Simulation summary

[rev-vdW-DF2] rosiaite-type calcium metaantimonate, (0001) plane strained biaxially by -4.5%, remaining dimensions unchanged: E_strain = 69.36 meV atom⁻¹, avg. in-plane stress (+ = tension) = -19.73 GPa
[GGA-PBEsol] rhombohedral In₂LaRbCl₆ [R3], (101̄0) plane strained biaxially by +0.8%: E_strain = 0.112 meV atom⁻¹, avg. in-plane stress (+ = tension) = 0.065 GPa
[r²SCAN] cubic NbGaBa₂O₆ [Fm3̄m], (111) plane strained biaxially by -1.5%: E_strain = 6.976 meV atom⁻¹, avg. in-plane stress (+ = tension) = -5.818 GPa
[PET-OMat-S (machine-learned potential)] 2H-silicon carbide, uniaxial strain ε = -1.6% along [11̄00]: E_strain = 3.944 meV atom⁻¹, uniaxial stress (tension positive) = -7.553 GPa
[GGA-PBEsol] trigonal ZnMgS₂ [P3m1], (0001) plane strained biaxially by +2.4%, remaining dimensions unchanged: E_strain = 9.736 meV atom⁻¹, avg. in-plane stress (+ = tension) = 3.313 GPa
[PET-MAD-S 1.6 (machine-learned potential)] zinc-blende GaSb [F-43m], +2.4% shear strain between [001] and [110]: E_strain = 1.954 meV atom⁻¹, shear stress σ_s = 0.904 GPa
[r2SCAN+D3(BJ)] BNbO4 [F-43m], +1% biaxial strain in the (001) plane: E_strain = 1.351 meV atom⁻¹, avg. in-plane stress (+ = tension) = 1.190 GPa
[r2SCAN+rVV10] orthorhombic NaSnBr₃ (sodium tin bromide) [Cmc2₁], (010) plane strained biaxially by +1.5%, remaining dimensions unchanged: E_strain = 1.536 meV atom⁻¹, avg. in-plane stress (+ = tension) = 0.500 GPa
[PET-OMAD-S (machine-learned potential)] CsH2I [Pmmn], +1.6% biaxial strain in the (001) plane: E_strain = 0.840 meV atom⁻¹, avg. in-plane stress (+ = tension) = 0.275 GPa
[rVV10] PH4Br [P4/nmm], +4.5% shear strain between [100] and [001]: E_strain = 1.237 meV atom⁻¹, shear stress σ_s = 0.683 GPa
[r²SCAN] trigonal ZnBeMgSe₃ [P3m1], strained +3.6% in shear between [11̄00] and [0001]: E_strain = 1.762 meV atom⁻¹, shear stress σ_s = 0.697 GPa
[PET-MAD-S 1.6 (machine-learned potential)] KBrCl2 [R-3m], +1.5% shear strain between [1-100] and [0001]: E_strain = 0.079 meV atom⁻¹, shear stress σ_s = 0.021 GPa
[r²SCAN] tetragonal BSi₂As [I4̄2d], (001) plane strained biaxially by +1.5%, remaining dimensions unchanged: E_strain = 6.098 meV atom⁻¹, avg. in-plane stress (+ = tension) = 3.917 GPa
[GFN1-xTB (tight binding)] tetragonal B₂AsN [P4̄m2], (001) plane strained biaxially by +1.5%: E_strain = 5.626 meV atom⁻¹, avg. in-plane stress (+ = tension) = 6.153 GPa
[GGA-PBEsol] 2H-copper aluminum oxide [P6₃/mmc], (101̄0) plane strained biaxially by -0.8%: E_strain = 2.336 meV atom⁻¹, avg. in-plane stress (+ = tension) = -4.070 GPa
[GGA-PBEsol] Mg3BN3 [P4/mmm], +2% uniaxial strain along [001]: E_strain = 3.020 meV atom⁻¹, uniaxial stress (tension positive) = 4.799 GPa
[DFT-LDA] alpha-lead(II) oxide, (110) plane strained biaxially by +3%, remaining dimensions unchanged: E_strain = 9.789 meV atom⁻¹, avg. in-plane stress (+ = tension) = 2.503 GPa
[GFN1-xTB (tight binding)] orthorhombic AlGa₃PAs₃ [Amm2], (001) plane strained biaxially by +0.75%: E_strain = 0.672 meV atom⁻¹, avg. in-plane stress (+ = tension) = 0.595 GPa
[r²SCAN] NaLa2TaO6 [P21/c], -2.4% biaxial strain in the (010) plane: E_strain = 9.347 meV atom⁻¹, avg. in-plane stress (+ = tension) = -4.647 GPa
[GGA-PBEsol] trigonal Zn₅S₄Te [P3m1], -3% uniaxial deformation along [11̄00], cell otherwise fixed: E_strain = 6.889 meV atom⁻¹, uniaxial stress (tension positive) = -3.566 GPa
[MACE-MPA-0 (machine-learned potential)] stannite-type SnHgCu₂S₄, -2.4% uniaxial deformation along [100], cell otherwise fixed: E_strain = 3.029 meV atom⁻¹, uniaxial stress (tension positive) = -1.854 GPa
[PET-MAD-S 1.6 (machine-learned potential)] tetragonal NbSbP₂O₁₀ [P4mm], (001) plane strained biaxially by +0.8%: E_strain = 1.663 meV atom⁻¹, avg. in-plane stress (+ = tension) = 2.878 GPa
[GGA-PBEsol] orthorhombic CuSrO₂, (010) plane strained biaxially by -3%, remaining dimensions unchanged: E_strain = 17.95 meV atom⁻¹, avg. in-plane stress (+ = tension) = -7.371 GPa
[MACE-MPA-0 (machine-learned potential)] wurtzite zinc telluride [P6₃mc], (112̄0) plane strained biaxially by +2%: E_strain = 6.136 meV atom⁻¹, avg. in-plane stress (+ = tension) = 1.626 GPa